DFT results

crystal	space group	case	functional	remark	result
hydroxylated (0001) surface of α-Al2O3 at a bridging OH coverage of 15.3 nm⁻²	-	band of the O-H stretch of OH bonded to two Al (one mode per cell) at the reacting site after the step O-H* + Hf(MeCp)2Me(OMe) → O-Hf(MeCp)2(OMe)* + CH4, computational cell 1.4 nm² in area	PBEsol	not checked against measurements; the product may have lower forms; rough, from few k-points	per-cell infrared absorption intensity summed over x and y in the surface plane 40 km/mol
formation of the BI2⁺/Cl⁻ ion pair in electron collisions with free BClI2 molecules	-	-	CCSD(T)//ωB97X-D3(BJ)	not checked against measurements	thermochemical threshold at 0 K 8.14 eV
glassy Si2N2O	-	reaction Si-O + HBr → Si-Br + H-O of one molecule with one Si-O bond, mean value for 3 representative bonds	r2SCAN+rVV10	this method missed its lab check on reaction energies; a learned potential made the glass; many such bonds gave no path; at some sites the attacked bond doesn't fully break	reaction energy ΔE referenced to the isolated molecule and the bare glass, negative if favorable 1.97 eV
In-Ga-Zn oxide (amorphous, 1:1:4 metal atomic ratio)	-	O atom (neighbours Ga at 1.85 Å (which has 4 O), Zn at 2.01 Å (4 O), Zn at 2.01 Å (5 O), Zn at 2.03 Å (4 O)), quenched, defect-free, sample ID 4, 1 eV broadening applied, energy calibrant: measured ZnO peak	LAK with a full core hole on r2SCAN geometries	not checked against measurements; a learned potential made the glass	O K-edge absorption cross section at the 1st of 2 peaks 1.02 Mb; O K-edge XAS peak cross-section (peak 2 of 2) 1.05 Mb
Cu	Fm-3m, No. 225	molybdenum as a solute on the (111) face, substitutional Mo on a first-layer Cu site at the terrace center, unreconstructed (557) with {100}-microfaceted (A) steps, terrace width 12.4 Å, Mo spacing 7.6 Å parallel to the step	PBEsol	converged only to about 0.04 eV	work function minus that of the bare surface 0.09 eV
bare Ru(0001)	-	surface Ru atom (bonded to 9 Ru, and to Xe of the adsorbate; level with the adsorbate-free surface's top heavy atom) beside reacted XeF2 (split into Xe (on Ru) and 2 × F (on Ru)), coverage 0.99 per nm²	PBEsol ΔSCF on r2SCAN+rVV10 geometries	its lab check passed, but had no case like this; other products may be lower	Ru 3d5/2 binding energy (referenced to the Fermi level, calibrated to one measured line) 279.67 eV; XPS chemical shift of Ru 3d5/2 from the substrate component -0.33 eV
glassy AlN	-	one Ar atom, at the bottleneck of one cell, in a ring of 6 Al and 6 N atoms, centered 1.91 Å from the nearest atom of the unperturbed glass, shortest contact Ar–Al 2.25 Å	r2SCAN+rVV10	not checked against measurements; a learned potential made the glass; bonds of the glass change; a lower path may be missing	Ea for permeation (highest transition state on the easiest route through the glass vs. the free gas) 7.13 eV; zero-point vibrational energy correction to the permeation barrier height 0.04 eV
pair of neutral Cr and Sr atoms in vacuum	-	lowest-lying state found, measured from the free-atom dissociation limit	scalar-relativistic CCSD(T)	not checked against measurements	interaction energy at a separation of 0.35 Å 4249.6 eV; interaction energy at a separation of 0.4 Å 2914.2 eV; interaction energy at a separation of 0.45 Å 2077.7 eV; interaction energy at a separation of 0.5 Å 1529.6 eV; interaction energy at a separation of 0.6 Å 872.5 eV; interaction energy at a separation of 0.7 Å 519.9 eV